Ag2HgSnTe3S (Cm), (1 1 -1) surface by r2SCAN+rVV10 (remark: a learned potential puts a cut that couldn't be used 0.05 J/m² lower) -> semi-local DFT electron affinity (EA) 4.86 eV, ionization potential (semilocal DFT) 5.11 eV
HgWO$_{4}$ (mercury tungstate) (C2/c), (111)-oriented surface by r2SCAN+rVV10 -> semi-local DFT electron affinity (EA) 4.95 eV, ionization potential (semilocal DFT) 7.55 eV
Ba3Er2O5Br2 (I4/mmm), (001) surface by r2SCAN (remark: 4f levels left out) -> semi-local DFT electron affinity (EA) 1.95 eV, ionization potential (semilocal DFT) 6.22 eV
AgGaTeSe(011) surface (I2$_{1}$2$_{1}$2$_{1}$) by r2SCAN+rVV10 -> semi-local DFT electron affinity (EA) 4.41 eV, ionization potential (semilocal DFT) 5.31 eV
K$_{3}$La(PO$_{4}$)$_{2}$(100) surface (P2$_{1}$/m) by r2SCAN+rVV10 (remark: about 1.4 eV more on a face of like energy) -> semi-local DFT electron affinity (EA) -0.80 eV, ionization potential (semilocal DFT) 4.57 eV
CsPrHgSe3 (Cmcm), (010) surface by r2SCAN+rVV10 (remark: 4f levels left out) -> semi-local DFT electron affinity (EA) 1.68 eV, ionization potential (semilocal DFT) 3.40 eV
Ag$_{2}$GeTe$_{2}$Se(100) surface (Cmc2$_{1}$) by r2SCAN+rVV10 -> semi-local DFT electron affinity (EA) 4.60 eV, ionization potential (semilocal DFT) 4.90 eV
Ga$_{2}$SiS(110) surface (I$\bar{4}$2d) by r2SCAN+rVV10 -> semi-local DFT electron affinity (EA) 3.74 eV, ionization potential (semilocal DFT) 5.43 eV